{"compound": "CaNi2O5(100) surface", "space_group": "Pmmn", "system": "5.4 Å film", "method": "DFT (PBEsol)", "electron affinity [eV]": 4.34}
{"compound": "RbKNaSb(10-10) surface", "space_group": "P-3m1", "system": "9.7 Å film", "method": "HSE06 hybrid DFT", "electron affinity [eV]": 2.10}
{"compound": "indium(III) phosphide (InP)", "space_group": "P42/mnm", "system": "(001)-oriented surface, 10.4 Å film", "method": "vdW-DF3-opt2", "electron affinity [eV]": 4.71, "lab value": "InP (F-43m): electron affinity = 4.4 eV (approximate value)"}
{"compound": "SrB2C2", "space_group": "P4/mbm", "system": "(100) surface, 5.4 Å film", "method": "r²SCAN+D3(BJ)-ATM+SOC", "electron affinity [eV]": 2.58}